Simulation summary

[DFT-PBEsol] α-cristobalite SiO2(101) with 4.9 single silanols per nm², band of the Si-O stretch of OH bonded to Si (mixed with the motion of the slab's own bonds; 2 modes per cell) at the reacting site before the step O-HfBr3* + H → O-HfBr2* + HBr (earlier: HfBr4 binds at O-H and loses Br as HBr), 1.6 nm² cell (remark: not checked against measurements; rough, from few k-points): infrared intensity (per cell, summed over both in-plane directions) = 78 km/mol
[r²SCAN+rVV10] Si(001)-(2×1) surface covered with adsorbed hydrogen, band of the bend of GeH bonded to Ge and two Si (4 modes per cell) at the reacting site after the step H* + H* → H2(g) (with one atom from each of two neighbouring top atoms that aren't dimerised (GeH-H and GeH-H); each site atom also has an outer H), cell area 2.4 nm² (remark: not checked against measurements; the product may have lower forms): infrared intensity (per cell, field normal to the surface) = 0.2 km/mol